First-principles data

tetragonal (P4mm) PbZr0.5Ti0.5O3(001) sandwiched between short-circuited Ni(001) electrodes, 17 cation planes thick, ending in (Zr,Ti)O2, ordered alloy, fcc Ni strained to fit the film, abrupt single-domain model, planes counted from the interface that the polarization points away from | r2SCAN+rVV10 (remark: not checked against measurements) | out-of-plane polar shift between the cation and anion sublattices at cation layer 13: 0.30 Å | out-of-plane polar shift between the cation and anion sublattices at cation layer 14: 0.39 Å | out-of-plane polar shift between the cation and anion sublattices at cation layer 15: 0.30 Å | out-of-plane polar shift between the cation and anion sublattices at cation layer 16: 0.29 Å | out-of-plane polar shift between the cation and anion sublattices at cation layer 17: 0.21 Å
a shorted capacitor of tetragonal (P4mm) PbZr0.5Ti0.5O3 (001) between Rh(001) electrodes, 16 cation planes thick, ending in (Zr,Ti)O2 below and PbO above, ordered alloy, fcc Rh strained to fit the film, single domain, polarized toward the top interface, planes counted from the interface that the polarization points away from | r2SCAN+rVV10 (remark: not checked against measurements; the electrode is strained by up to 6.0%) | out-of-plane polar shift between the cation and anion sublattices at cation layer 13: 0.35 Å | out-of-plane polar shift between the cation and anion sublattices at cation layer 14: 0.46 Å | out-of-plane polar shift between the cation and anion sublattices at cation layer 15: 0.35 Å | out-of-plane polar shift between the cation and anion sublattices at cation layer 16: 0.52 Å